DFT results

Compound, System, Functional, Remark, Result
bilayer of H-WSeTe (Se-W-Te from the bottom) on H-WSeTe (Te-W-Se from the bottom) in AbA CbC stacking, "site order: bottom to top, uppercase = anion", rev-vdW-DF2 with spin-orbit coupling, not checked against measurements, VB edge position at Γ relative to E_vac on the upper side -4.293 eV; layer 1 character of the valence-band maximum (bottom layer = 1) 50 %; layer 2 character of the valence-band maximum (bottom layer = 1) 50 %; CB edge position (0.58 of the way from the zone centre to K) vs. top vacuum level -3.532 eV; contribution of layer 1 from the bottom to the conduction band minimum 50 %; contribution of layer 2 from the bottom to the conduction band minimum 50 %
monolayer of MgCl2 stacked on an identically oriented ZrS2 monolayer in the AbC BcA arrangement, "atomic planes listed from the bottom, A/B/C for anions, layers strained to share one in-plane unit cell", LDA, not checked against measurements, absolute VBM position (referenced to the vacuum above) -6.390 eV; conduction band edge E_c relative to the vacuum level on the upper side -5.513 eV
"monolayer AlSe (GaSe type) on monolayer PtSe2, antiparallel-stacked, AbC AccA", "atomic planes listed from the bottom, A/B/C for anions, layers strained to share one in-plane unit cell", r2SCAN+rVV10, not checked against measurements, "valence-band maximum (VBM) energy referenced to the upper vacuum level, at a fraction 0.24 of the path from Γ to K -5.579 eV; layer 1 character of the valence-band maximum (bottom layer = 1) 67 %; layer 2 character of the valence-band maximum (bottom layer = 1) 33 %; energy of the conduction band bottom at 0.48 of the Γ-to-M distance, measured from the vacuum level above -4.159 eV; contribution of layer 1 from the bottom to the conduction band minimum 96 %; contribution of layer 2 from the bottom to the conduction band minimum 4 %"
an α-In2Se3-type monolayer of AlGaSe2Te (Se-Al-Te-Ga-Se from the bottom), "the polar form is the one with its fourfold metal below, in the reversed form with its fourfold metal above, on the polar form's lattice", HSE06 on r2SCAN+rVV10 geometries, not checked against measurements; the polar form is unstable, "VB edge position at Γ relative to E_vac on the upper side -4.547 eV; E_C(Γ) − E_vac,top -3.826 eV"
a bilayer of HfSSe (Se-Hf-S from the bottom) on HfSe2 in AbC AbC stacking, "sites lettered from the bottom, anions in capitals, strained to a common lattice", HSE06 on r2SCAN+rVV10 geometries, not checked against measurements, VB edge position at Γ relative to E_vac on the upper side -5.948 eV; layer 1 character of the valence-band maximum (bottom layer = 1) 99 %; layer 2 character of the valence-band maximum (bottom layer = 1) 1 %; conduction band edge at M with respect to the vacuum level above the slab -4.807 eV; contribution of layer 1 from the bottom to the conduction band minimum 62 %; contribution of layer 2 from the bottom to the conduction band minimum 38 %